According to RPBE, C diffusion along the coincidence interface of Rh(111) with Al-terminated α-Al2O3(0001) (3:1 surface unit cells, twist angle 30°, in-plane strain in Al2O3 of -2.2% and -2.2%) (remark: the same calculation in r2SCAN missed its lab check; an idealized interface; the cell's two interfaces act on each other across the thin layer) has an energy of substitutional C relative to the lowest-energy C configuration there of 0.34 eV and an energy of C in the interstitial position above its ground-state configuration there of 0.00 eV.

At the DFT (r2SCAN) level, C diffusion along the coincidence interface of Rh(111) with O-terminated α-quartz SiO2(0001) (13:4 surface unit cells, twist angle 13.9°, in-plane strain in SiO2 of -1.5% and -1.5%) (remark: this method missed its lab check; an idealized interface) shows an energy of substitutional C relative to the lowest-energy C configuration there of 0.55 eV and an energy of C in the interstitial position above its ground-state configuration there of 0.00 eV.

At the RPBE level, C diffusion in bulk fcc Ag (remark: the same calculation in r2SCAN missed its lab check) shows an energy of substitutional C relative to the lowest-energy C configuration there of 0.65 eV and an energy of C in the interstitial position above its ground-state configuration there of 0.00 eV.

At the DFT (r2SCAN) level, C diffusion along the Σ3(111)[1-10] symmetric tilt GB in bcc Nb (remark: this method missed its lab check; a lower structure of the clean boundary exists) shows an energy of substitutional C relative to the lowest-energy C configuration there of 0.24 eV and an energy of C in the interstitial position above its ground-state configuration there of 0.00 eV.